Calculated properties

Al3Ti growth by thermal ALD on the aluminum-terminated (110) surface of Al3Ti with TiBr4 as the first precursor and AlH3(N(CH3)3) as the second, doses: 10 Pa for 2 s then 100 Pa for 10 s, with 5 s purges
functional: a mean-field microkinetic model on optB88-vdW//rev-vdW-DF2 (worse than guessing on published processes)
remark: this model missed its lab check; some by-products' volatility is assumed; saturation is unsure, as dense layers rebuild the surface; the cycles deposit an excess of the co-reactant's metal; the co-reactant alone keeps depositing its own metal
net Al GPC at 100 °C: 280000 atoms/nm²

thermal ALD of Ni2Al3 on Al-terminated Ni2Al3(10-11) from Ni(CO)4, then Al(C2H5)3, doses: 10 Pa for 2 s then 100 Pa for 10 s, with 5 s purges
functional: a mean-field microkinetic model on rev-vdW-DF2 (worse than guessing on published processes)
remark: this model missed its lab check; growth from the precursor alone may be false; the model has no sink for the precursor's carbon, so any that stays limits growth; unlimited, CVD-like growth from an endless supply of gas, with solid C favoured; the co-reactant alone keeps depositing its own metal
net Al GPC at 400 °C: 650 atoms/nm²
net Ni GPC at 400 °C: 360 atoms/nm²

thermal ALD of CuAl2 on Al-terminated θ-CuAl2(001) from [CuI]3, then AlI3, then H2, doses: 10 Pa for 2 s then 100 Pa for 10 s then 100 Pa for 10 s, with 5 s purges
functional: a mean-field microkinetic model on RPBE//rev-vdW-DF2 (worse than guessing on published processes)
remark: this model missed its lab check; growth may be false or begin too cold, as the functionals may put it too far downhill; growth from the precursor alone may be false; saturation is unsure, as dense layers rebuild the surface; no growth of CuAl2; not yet steady
net Al GPC at 100 °C: 0.00 atoms/nm²
net Cu GPC at 100 °C: 0.00 atoms/nm²

thermal ALD of CuAl on Al/Cu-terminated η2-CuAl(001) (axes b < c < a) from Cu(P(CH3)3)Cp, then Al(CH3)3, doses: 10 Pa for 2 s then 100 Pa for 10 s, with 5 s purges
functional: a mean-field microkinetic model on RPBE//rev-vdW-DF2 (worse than guessing on published processes)
remark: this model missed its lab check; the precursor already loosens a ligand as it lands; the model has no sink for the precursor's carbon, so any that stays limits growth; saturation is unsure, as dense layers rebuild the surface; no growth of CuAl, with solid C favoured; that may be false, as this functional puts deposition too far uphill; not yet steady
net Al GPC at 200 °C: 0.036 atoms/nm²
net Cu GPC at 200 °C: 0.12 atoms/nm²